Calculated properties

Calculations on MgCp2 adsorbed on fluorinated rutile SnO2(110), with 4.7 terminal F and 4.7 bridging F per nm² (coverage 0.78 × 10¹⁴ cm⁻², molecular state) with r2SCAN+rVV10 (remark: partly dissociated, with a bond stretched by over 18%; the gap nearly closes, so it's sensitive to the cell and method; at best metastable, as a reacted form is lower in r2SCAN+rVV10) yield a shortest Mg-F bond length between adsorbate and surface of 1.95 angstrom, a largest change in d(Mg–C) from the free to the adsorbed molecule of 1.517 angstrom and a largest change in d(C–C) from the free to the adsorbed molecule of -0.053 angstrom.